PBEsol+D3(BJ) predicts that As2Ge [C2/m, #12] has an average DOS within approximately ±0.4 eV of the Fermi level of 0.424 states/eV per atom.
DFT-LDA gives Sb(Te) (next to 4 Ag and 2 Bi) in Ag3BiTe4 [C2/m, #12] (site fraction 1/12) an average DOS within approximately ±0.4 eV of the Fermi level of 0.436 states/eV per atom.
DFT (PBEsol) predicts that Ag2Mg2PdPt [Pm, #6] has an average DOS within approximately ±0.4 eV of the Fermi level of 0.298 states/eV per atom and a ΔE_mix vs. Cmmm Mg2PtPd3 and Cmmm Mg2PtAg3 of -19.20 meV per atom.
rVV10 predicts that neutral N(i) in Ge6MgRh4 [I-42m, #121] (33-site supercell) has an average DOS within approximately ±0.4 eV of the Fermi level of 0.245 states/eV per atom.